## Cu₂ZnGeTeS₃ (P1), (100) surface
r2SCAN+rVV10 results
specific surface energy: 0.56 J m-2

## Ga6MoO12 (R-3)
DFT-HSE06 results
calculated direct band gap: 3.73 eV
calculated energy gap including spin-orbit interaction: 3.67 eV

## Tb₂PtAl₆Si₄ (R-3m)
DFT-r2SCAN results
remark: 4f levels left out
calculated Eg: 0.00 eV

## ErFe₆Ge₆ (P6/mmm)
DFT-r2SCAN results
calculated density: 8.45 g cm⁻³
E_compound − E_competing phases: -6 meV/atom
N(EF): 0.40 per eV per atom

## CuInAl₄S₈ (F-43m), (110) surface
DFT-r2SCAN results
specific surface energy: 0.56 J m-2

## MgTi4N5 (Immm)
DFT-r2SCAN results
total magnetic moment per atom: 0.00 μB/atom

## Heusler Pd₂MnGe, (211) surface
DFT-r2SCAN results
vacuum work function: 4.40 eV

## Cs₂MgSnTe₄ (I-42m)
strained cells' levels (r2SCAN, without spin-orbit coupling) results
DP constant for holes: 1.0 eV

## CdGaSbTe (Pca2₁), temperature: 600, bands: hse06, carriers: holes, doping: 19
strained cells' levels (r2SCAN, without spin-orbit coupling) results
DP constant for holes: 2.1 eV

## LuMoO₄ (P-1)
r2SCANh, of the electrons alone, at long wavelengths results
Δn: 0.444
optical refractive index: 2.239

## cubic Laves phase ZrCo₂, (211) surface
DFT-r2SCAN results
vacuum work function: 4.02 eV

## HfTaSe (P4/nmm)
r2SCAN+rVV10 results
formation energy: -0.87 eV atom⁻¹